First-principles data

| Compound | Case | Method | Remark | Thermochemical reaction threshold ΔE(0 K) [eV] |
|---|---|---|---|---|
| gas-phase dissociative ionization e⁻ + SbH2(SiMe3) → SbH(SiMe3)⁺ (rearranged) + H + 2 e⁻ | - | B2GP-PLYP-D3(BJ)//ωB97X-D3(BJ) | not checked against measurements | 10.24 |
| gas-phase dissociative electron attachment e⁻ + AlH3(py) → AlH2(py)⁻ + H | py: pyridine | B2GP-PLYP-D3(BJ)//ωB97X-D3(BJ) | not checked against measurements; a ground state's spin is unsure | 2.87 |
| gas-phase ion-pair formation e⁻ + CuCp(CO) → Cu(CO)⁺ + Cp⁻ + e⁻ | - | r²SCAN-D4//ωB97X-D3(BJ) | not checked against measurements | 9.27 |
| gas-phase dissociative ionization e⁻ + MoOCl(OEt) → MoCl(OEt) + O⁺ + 2 e⁻ | - | r²SCAN-D4//ωB97X-D3(BJ) | not checked against measurements | 20.53 |
| the gas-phase dissociative ionization e⁻ + HfCl3(NSi2H6) → HfCl2(NSi2H6)⁺ (rearranged) + Cl + 2 e⁻ | - | ωB97M-V//ωB97X-D3(BJ) | not checked against measurements | 11.56 |
| reaction W(CO)2(NH3)(g) + e⁻ → W(CO)(NH3)⁻(g) + CO(g) | - | ωB97M-V//ωB97X-D3(BJ) | not checked against measurements; spin-contaminated | 1.44 |
| ReF5 + O⁻ channel of DEA to gaseous ReOF5 | - | B2GP-PLYP-D3(BJ)//ωB97X-D3(BJ) | not checked against measurements | 3.97 |
| the gas-phase dissociative electron attachment e⁻ + WO(OH) → WO⁻ + OH | - | ωB97M-V//ωB97X-D3(BJ) | not checked against measurements | 3.78 |
| gas-phase dissociative electron attachment e⁻ + SiH2Me2 → SiH2Me + CH3⁻ | - | r²SCAN-D4//ωB97X-D3(BJ) | not checked against measurements | 3.65 |
| SiH(NH2)2 + H⁻ channel of DEA to gaseous SiH2(NH2)2 | - | PBE0-D3(BJ)//ωB97X-D3(BJ) | not checked against measurements | 3.16 |
| gas-phase dipolar dissociation e⁻ + BrCl → Br⁺ + Cl⁻ + e⁻ | - | CCSD(T)//ωB97X-D3(BJ) | not checked against measurements | 10.27 |
| the gas-phase dissociative ionization e⁻ + Ti(NMe2)2 → Ti(NMe2)⁺ + NMe2 + 2 e⁻ | - | B2GP-PLYP-D3(BJ)//ωB97X-D3(BJ) | not checked against measurements; an electronic state is unsure | 9.51 |
| gas-phase C2H4⁺ formation via e⁻ + Pt(C2H4)(CO)2 → Pt(CO)2 + C2H4⁺ + 2e⁻ | - | PBE0-D3(BJ)//ωB97X-D3(BJ) | not checked against measurements | 11.43 |
| ionizing collision of an electron with a free CI2 molecule producing CI + I⁺ + 2e | - | B2GP-PLYP-D3(BJ)//ωB97X-D3(BJ) | this method's mean absolute error is over its lab check's limit | 12.35 |
| gas-phase dissociative electron attachment e⁻ + SiMe3(NHSiMe3) → SiMe3⁻ + NHSiMe3 | - | PBE0-D3(BJ)//ωB97X-D3(BJ) | not checked against measurements | 4.04 |
| RuO(OH) + O⁻ channel of DEA to gaseous RuO2(OH) | - | CCSD(T)//ωB97X-D3(BJ) | not checked against measurements; some of this molecule's thresholds have a large triples correction; a ground state's spin is unsure | 3.47 |
| e + CF3CO → F + CF2CO+ + 2e (dissociative ionization, gas phase) | parent molecule: trifluoroacetyl radical | CCSD(T)//ωB97X-D3(BJ) | not checked against measurements | 13.28 |
| gas-phase dissociative electron attachment e⁻ + MoO(OMe) → MoO + OCH3⁻ | - | r²SCAN-D4//ωB97X-D3(BJ) | not checked against measurements | 2.97 |
| the gas-phase dissociative electron attachment e⁻ + WF6(NHMe2) → WF5(NHMe2) + F⁻ | - | B2GP-PLYP-D3(BJ)//ωB97X-D3(BJ) | not checked against measurements | 0.53 |
| the gas-phase ion-pair formation e⁻ + TaMeCl → TaCl⁺ + CH3⁻ + e⁻ | - | CCSD(T)//ωB97X-D3(BJ) | not checked against measurements; a ground state's spin is unsure | 10.37 |
| gas-phase ion-pair formation e⁻ + CoCp(PH3) → CoCp⁻ + PH3⁺ + e⁻ | - | r²SCAN-D4//ωB97X-D3(BJ) | not checked against measurements; a structure keeps a stray imaginary mode | 10.57 |
| gas-phase dissociative electron attachment e⁻ + ReO2(NMe2) → ReO(NMe2) + O⁻ | - | B2GP-PLYP-D3(BJ)//ωB97X-D3(BJ) | not checked against measurements | 6.14 |
| gas-phase dissociative ionization e⁻ + AlMe(OMe) → AlMe + OCH3⁺ (rearranged) + 2 e⁻ | - | r²SCAN-D4//ωB97X-D3(BJ) | not checked against measurements | 10.92 |
| reaction SiCl3(NH3)(g) + e⁻ → SiCl3⁻(g) + NH3(g) | - | ωB97M-V//ωB97X-D3(BJ) | not checked against measurements | -2.69 |